Calculated properties

formula; space group; system; functional; remark; relaxed ΔW_sep per Fe atom (bulk-to-surface E_seg, negative if embrittling) [eV]; relative change in relaxed work of separation with respect to the pure crystal [%]; ideal work of separation to form two relaxed surfaces [J/m²]
MoSi2; I4/mmm; (001) cleavage with Fe replacing Mo atoms at the fracture plane, C11b structure, 2.44 Fe per nm² or 1 per 4 primitive cells of the plane, neutral cell, cut between atomic planes 1.33 Å apart, with Si outermost on both sides; r2SCAN; not checked against measurements; -1.25; -9.9; 4.44